Calculated properties

1. Pb3BeS4 [P4/mmm]: DFT-HSE06 (remark: doubtful: it includes the strain energy of another functional's geometry) E_f -0.39 eV atom⁻¹
2. La8As2Sb2SeS3 [C2/m]: DFT-PBEsol E_f -1.78 eV atom⁻¹